DFT results

Formula & Symmetry & System & Functional & Remark & Result \\
\hline
monoclinic ordered Hf$_{0.75}$Ti$_{0.25}$S$_{2}$ & No. 10 & - & SevenNet-0+D3(BJ) (machine-learned potential) & - & frequency of the lowest Γ-point optical mode (negative values denote imaginary frequencies) 52.59 cm⁻¹ \\
PtSeTe & P3m1 & (11-20) surface, 9.8 Å film & GGA-PBEsol & - & ⟨d$_{NN}$⟩ 2.496 angstrom; film thickness (nucleus to nucleus) 7.507 angstrom; minimum interatomic distance 2.429 angstrom \\
SnSi2GeO8 & P2 & - & GGA-PBEsol & - & m$_{e}$* 0.29 m_e \\
monoclinic ordered Hf$_{0.5}$Zr$_{0.5}$S$_{2}$ & No. 12 & nanosheet, 4-layer slab & LDA & - & CBM depth below vacuum 5.64 eV \\
Sn2Si3Ge5 & Cm & neutral Ge vacancy (site 4 of 5), 30-atom cell & LDA & doubtful & net μ$_{spin}$ per cell 0.311 μB; largest local magnetic moment (spin contribution) 0.107 μB \\
tetragonal VNa$_{3}$O$_{4}$(100) surface & No. 121 & slab thickness = 12.5 Å & GGA-PBEsol & - & computed direct band gap 2.496 eV \\
hexagonal BiCu & No. 194 & - & GGA-PBEsol & - & cell volume per atom 20.8 Å^3/atom \\
tetragonal Na$_{2}$ClF & No. 123 & - & PBE+D3(BJ) & - & computed E$_{g}$ 5.13 eV \\